Computed values

cubic diamond (carbon), Li on a lattice site by r²SCAN with HSE06 band edges => E(2-/3-) - E_VBM 4.47 eV, E_CBM - E(2-/3-) 0.83 eV
Ca3Ga2P4 [C2/c], Ca on Ga's site, in the growth that favours it most by r²SCAN with HSE06 band edges => formation energy for EF in the middle of the band gap 1.17 eV
Ag1 Ga1 O4 Pt1(101) surface [No. 74], outermost layer a half-occupied layer of Ga, subsurface Ag by r2SCAN meta-GGA => E_surf 1.36 J/m2
tetragonal Na3PS4 [P-421c], (101) surface, ending in half a plane of Na over Na, from the bulk band edges by r2SCAN meta-GGA => conduction band minimum below the vacuum level 1.79 eV
Bi1 Pd1 Sr1 [No. 62], isolated Si solute atom by r²SCAN+rVV10 (remark: it replaces Bi) => dissolution energy at saturation 1.11 eV, ΔV on adding the solute -10.1 Å³ per solute atom
Li8TaNb7O24 [R3], Nb on Ta's site by r²SCAN with HSE06 band edges (remark: further charges may be stable) => E(4+/0) - E_VBM 0.92 eV, E_CBM - E(4+/0) 4.12 eV
Al1 I4 Tl1(100) surface [No. 14], outermost layer 2 I, subsurface Tl by r²SCAN+rVV10 => E_surf 0.14 J/m2
Cd1 Mg2 Te3 [No. 9], Te vacancy, site at 0.37 0.09 0.12, multiplicity 4, Wyckoff letter a by r²SCAN+rVV10 with HSE06 band edges (remark: further charges may be stable) => ZPL position for hole capture by a center of charge +1 1.63 eV, reorganization energy for hole capture by the q = +1 defect 1.25 eV, mean phonon energy ħω for hole capture at q = +1 9 meV, lower bound to the Huang-Rhys S factor for hole capture at a centre in charge state +1 131.8, classical barrier for nonradiative hole capture in charge state +1 0.03 eV
chalcopyrite copper aluminum telluride, Al-on-Te antisite defect by r²SCAN+rVV10 with HSE06 band edges (remark: further charges may be stable) => unpaired electron count at charge 0 1, unpaired electron count at charge -1 0.00, unpaired electron count at charge -2 1
Ir1 O6 Rh1 Sr2(001) surface [No. 12], outermost layer a half-occupied layer of SrO, subsurface O and Rh and, on the other side, outermost layer a half-occupied layer of SrO, subsurface O and Ir by r2SCAN meta-GGA => average surface energy 1.53 J/m2, mean direction-averaged surface stress (tensile positive) 1.0 N/m
Cr1 F6 In1(01-12) surface [No. 148], outermost layer F, subsurface 2 F by r²SCAN+U => outward relaxation of surface F atoms relative to the slab center -0.01 angstrom
Au1 Ge1 Tb1(10-10) surface [No. 186], outermost layer AuGe, subsurface 2 Tb by r2SCAN meta-GGA => E_surf 1.52 J/m2
Sr3WO6 [P21/c], interstitial H, in the growth that favours it most by r²SCAN with HSE06 band edges (remark: further charges may be stable) => formation energy for EF in the middle of the band gap 0.15 eV
CaF2 [Fm-3m], La on Ca's site next to Y on Ca's site by PBE0 => E(2+/+) - E_VBM 8.35 eV
N3 Sc1 W1 [No. 11], N-site C, defect on 2e at 0.63, 0.25, 0.11, at the chemical potentials of the phases the host would decompose to by r²SCAN with HSE06 band edges (remark: further charges may be stable) => formation energy for EF in the middle of the band gap 3.54 eV
Bi6 O18 Te1 Ti3 [No. 1], O-site N, site at 0.39 0.36 0.41, multiplicity 1, Wyckoff letter a by r²SCAN with HSE06 band edges => unpaired electron count at charge +1 2, unpaired electron count at charge 0 1, unpaired electron count at charge -1 0.00